Simulation summary

We ran r2SCAN meta-GGA on intermetallic Y$_{2}$TiRh$_{3}$ (P4/mmm) and found that its density is 8.149 g/cm3, its average nearest-neighbor distance is 2.802 angstrom, its cell parameter a is 3.219 angstrom, its unit-cell parameter c is 10.51 angstrom and its mean bond length between the Y site and its 14 nearest neighbours is 3.125 angstrom.

When B20 PtAl (P2$_{1}$3) ((111) in-plane biaxial strain of -0.8%) is calculated with HSE06 hybrid DFT, the near-Fermi-level density of states (DOS, window half-width ≈ 0.2 eV) is 0.151 states/eV per atom, the strain-induced change in total energy is 1.911 meV per atom and the average of the two in-plane principal stresses (tension taken as positive) is -2.702 GPa.

When Br1 Sb1 Sr2 (I4$_{1}$/amd) is calculated with optB88-vdW, the average volume per atom is 37 Å³/atom.

We ran PET-OMAD-S (machine-learned potential) on indium gallium aluminum nitride (In$_{3}$Ga$_{3}$Al$_{2}$N$_{8}$) (R3m) and found that its isotropic average of the lattice thermal conductivity tensor at 300 K is 50.43 W/m·K, its κ$_{lat}$ ⊥ c at 300 K is 62.70 W/m·K, its lattice thermal conductivity κ$_{L}$ along c at 300 K is 25.89 W/m·K and its average lattice thermal conductivity of the isotopically pure crystal at 300 K is 52.40 W/m·K.

When As2 Bi3 La6 Sb1 (C2/m) is calculated with optB88-vdW (remark: doubtful: it includes the strain energy of another functional's geometry), the formation energy is -1.3 eV/atom.

We ran DFT (PBEsol) on cesium actinium selenide (CsAcSe$_{2}$) (P6$_{3}$/mmc) ((11$\bar{2}$0) in-plane biaxial strain of +1.6%) and found that its lowest ω$_{opt}$(Γ) (< 0 if imaginary) is 23.78 1/cm, its orientationally averaged electronic relative permittivity ε$_{r}$,∞ is 5.055 and its orientationally averaged refractive index in the long-wavelength limit is 2.248.

When intermetallic RhCo$_{2}$Al$_{3}$ (P4/mmm) is calculated with r2SCAN meta-GGA, the average volume per atom is 12 Å³/atom.

When intermetallic AgPtCuAl (Pmmm) is calculated with vdW-DF-cx, the near-Fermi-level density of states (DOS, window half-width ≈ 0.4 eV) is 0.352 states/eV per atom.

We ran HISS+SOC on scandium gold sulfide (ScAuS$_{2}$) (P3m1) and found that its theoretical band-gap energy is 2.6 eV.

When ZnHfS3 (R-3c) is calculated with PBEsol+U, the hole conductivity effective mass (directional harmonic mean) is 0.352 m_0.

We ran DFT (PBEsol) on As4 Ga3 In2 N1 (R3m) ((0001) in-plane biaxial strain of +3%) and found that its strain-induced change in total energy is 16.91 meV per atom and its average of the two in-plane principal stresses (tension taken as positive) is 3.901 GPa.

When Be1 Br1 Cl3 Cu2 (Cm) ((010) in-plane biaxial strain of -2.4%) is calculated with HSE06 hybrid DFT (remark: without LO-TO splitting), the highest-frequency Γ mode without LO–TO splitting is 556 1/cm.

When ordered In$_{0.5}$Al$_{0.5}$P (I$\bar{4}$2d) ((001) in-plane biaxial strain of +3%) is calculated with GFN1-xTB (tight binding) (remark: without LO-TO splitting), the highest-frequency Γ mode without LO–TO splitting is 382 1/cm.

We ran r2SCAN+SOC on Br2 K1 Li4 N1 (R$\bar{3}$m) (remark: doubtful: it includes the strain energy of another functional's geometry) and found that its formation energy is -1.1 eV/atom.

We ran TASK on Cu4 O4 S1 Se3 Y4 (P4mm) and found that its theoretical band-gap energy is 2.7 eV.

When Cd2NiRh (No. 123) is calculated with MACE-MPA-0 (machine-learned potential) (remark: doubtful: it relaxed to a cell whose proportions differ from the given one's by over 8%), the polycrystalline shear modulus in the Voigt-Reuss-Hill approximation is 33.86 GPa, the polycrystalline Young's modulus (Hill) is 92.41 GPa, the elastic stiffness coefficient c$_{11}$ is 169.1 GPa, the elastic stiffness coefficient c$_{12}$ is 58.75 GPa, the elastic stiffness coefficient c$_{13}$ is 112.1 GPa and the elastic stiffness coefficient c$_{33}$ is 121.5 GPa.

When intermetallic VIr$_{2}$Zn (P4/mmm) (pressurized to 8 GPa) is calculated with PET-MAD-S 1.6 (machine-learned potential), the average volume per atom is 13 Å³/atom.

When intermetallic SrNi$_{2}$Zn$_{3}$ (P6/mmm) is calculated with WC, the average volume per atom is 16 Å³/atom.

We ran DFT (PBEsol) on lithium tin lead selenide (Li$_{2}$SnPbSe$_{3}$) (Cm) and found that its formation energy is -0.8 eV/atom.

When calcium magnesium phosphide (CaMg$_{5}$P$_{4}$) (P$\bar{3}$m1) is calculated with SG4 (remark: without LO-TO splitting), the highest-frequency Γ mode without LO–TO splitting is 345 1/cm.

When intermetallic Ta$_{2}$MoGa (P4/mmm) is calculated with WC (remark: doubtful), the Fermi velocity averaged over the Fermi surface is 3.740 10⁵ m/s.

We ran r2SCAN meta-GGA on KVBr5Cl (Imm2) and found that its mean nearest-neighbour distance of Br is 2.440 angstrom.

When scandium selenide (ScSe) (P6$_{3}$/mmc) is calculated with r2SCAN-L, the theoretical band-gap energy is 0.0 eV.

We ran DFT (PBEsol) on In4 N4 S1 Zn1 (R3m) ((0001) in-plane biaxial strain of -1%) and found that its average volume per atom is 16 Å³/atom.

We ran r2SCAN meta-GGA on Hg1 Li2 Se2 Si1 Te2 (Fmm2) (remark: without LO-TO splitting) and found that its highest-frequency Γ mode without LO–TO splitting is 403 1/cm.

When Na3TaSe4 (I-42m) (at 3 GPa) is calculated with r2SCAN meta-GGA (remark: without LO-TO splitting), the highest-frequency Γ mode without LO–TO splitting is 290 1/cm.

When ordered PbSe$_{0.8}$Te$_{0.2}$ (R3m) is calculated with r2SCAN+rVV10, the average volume per atom is 38 Å³/atom.

We ran r2SCAN meta-GGA on gold tin antimonide (Au$_{2}$SnSb) (R$\bar{3}$m) ((11$\bar{2}$0) in-plane biaxial strain of -0.75%) and found that its unit-cell parameter c is 19.06 angstrom, its density is 11.48 g/cm3, its average nearest-neighbor distance is 2.825 angstrom, its minimum first-shell coordination distance d$_{min}$ of Sb is 2.830 angstrom, its d$_{max}$ from Sb to its first coordination shell is 2.851 angstrom and its out-of-plane strain normal to (11$\bar{2}$0) is 0.892 %.

We ran TASK on Al4 As2 In1 P3 (Imm2) (-3.6% biaxial (001) strain at constant perpendicular cell length) and found that its theoretical band-gap energy is 2.1 eV.

We ran r2SCAN+D3(BJ) on Pt2 S6 Se1 Te1 Ti2 (Cm) (in the unit cell of Sn$_{2}$Pt$_{2}$S$_{6}$TeSe) and found that its average nearest-neighbor distance is 2.411 angstrom and its mean bond length between the Ti site and its 6 nearest neighbours is 2.536 angstrom.

We ran r2SCAN meta-GGA on scandium aluminum nitride (ScAl$_{2}$N$_{3}$) (I$\bar{4}$m2) (pressurized to 2.5 GPa) and found that its average volume per atom is 12 Å³/atom.

We ran HSE06 hybrid DFT on barium oxide (BaO) (P4$_{2}$/mnm) and found that its cell parameter a is 7.080 angstrom, its unit-cell parameter c is 4.329 angstrom, its density is 4.694 g/cm3 and its average nearest-neighbor distance is 2.560 angstrom. Measurements on BaO (halite, Fm-3m) find a density of 6.09 g/cm³ (calculated from molar volume).